DFT results

We ran r2SCAN+U on YPtGaO5 (Pbam) and found that its energy of formation is -2.2 eV per atom. When SnMoN (#129) is calculated with r2SCAN+rVV10, the energy of formation is 0.1 eV per atom. In experiments on CoF2 (P42/mnm), the formation enthalpy is -159 kcal/mol (single crystal, 298 K). We ran hybrid DFT (HSE06) on CoF2 (#162) and found that its energy of formation is -2.5 eV per atom. We ran DFT (r2SCAN) on HfAl4GeSb (#25) and found that its energy of formation is -0.1 eV per atom. When Y4TiSb5 (#59) is calculated with r2SCAN+rVV10, the energy of formation is -1.2 eV per atom. When YMn2CmO3Se2 (#21) is calculated with hybrid DFT (HSE06), the energy of formation is -2.4 eV per atom. When ScIn5S4 (#12) is calculated with r2SCAN+rVV10, the energy of formation is -0.9 eV per atom. We ran DFT (r2SCAN) on Zr6Mn7 (C2/m) and found that its energy of formation is -0.1 eV per atom. We ran DFT (r2SCAN) on KAu3GeS4 (#19) and found that its energy of formation is -0.5 eV per atom. We ran r2SCAN+rVV10 on OsSb2O7 (#15) and found that its energy of formation is -1.4 eV per atom. When GeIr2O7 (P21/c) is calculated with r2SCAN+rVV10, the energy of formation is -1.1 eV per atom. We ran DFT (r2SCAN) on WCuSi2 (#129) and found that its energy of formation is -0.2 eV per atom. We ran r2SCAN+rVV10 on SnGe3Te4 (R3m) and found that its energy of formation is -0.1 eV per atom. When Mo5NiP2 (Fmmm) is calculated with r2SCAN+rVV10, the energy of formation is -0.3 eV per atom. We ran DFT (r2SCAN) on Sr2Ga2Te5 (Pbca) and found that its energy of formation is -1.0 eV per atom. We ran DFT (r2SCAN) on Ag3GaSiO5 (#1) and found that its energy of formation is -1.5 eV per atom. When LiNbFeGa (#216) is calculated with DFT (PBEsol), the energy of formation is -0.2 eV per atom. We ran DFT (r2SCAN) on MgHf4B6 (#187) and found that its energy of formation is -0.9 eV per atom. In the lab, FeO (NaCl type, Fm-3m) shows a formation enthalpy of -266 kJ/mol. We ran r2SCAN+U on FeO (P2) and found that its energy of formation is -1.4 eV per atom. When Hf2N2S (#164) is calculated with r2SCANh, the energy of formation is -2.0 eV per atom. When Fe9F31 (#1) is calculated with hybrid DFT (HSE06), the energy of formation is -2.4 eV per atom. We ran DFT (r2SCAN) on Th2NiC (#63) and found that its energy of formation is -0.4 eV per atom. When Zn2PN3 (Cmc21) is calculated with DFT (r2SCAN), the energy of formation is -0.5 eV per atom. We ran r2SCAN+rVV10 on LaMn2SnBi5 (#123) and found that its energy of formation is 0.0 eV per atom.